Calculated properties

| formula | system | method | remark | free energy of adsorption with harmonic vibrational contributions at 200 °C and 10 Pa [eV] | free energy of adsorption with harmonic vibrational contributions at 300 °C and 10 Pa [eV] | free energy of adsorption with harmonic vibrational contributions at 400 °C and 10 Pa [eV] |
|---|---|---|---|---|---|---|
| 1,3-cyclohexadiene adsorbed on Mo(321) | chd: 1,3-cyclohexadiene | r2SCAN+rVV10//rev-vdW-DF2 | the same calculation in rev-vdW-DF2 missed its lab check on binding energies | -2.04 | -1.77 | -1.50 |
| adsorbed CH3 on Si-terminated tetragonal WSi2(112) | - | r2SCAN+rVV10//rev-vdW-DF2 | the same calculation in rev-vdW-DF2 missed its lab check on binding energies | -1.63 | -1.39 | -1.16 |